{"compound": "W2SSe3", "system": "sheet", "method": "HSE06@PBE", "calculated band gap [eV]": 2.18}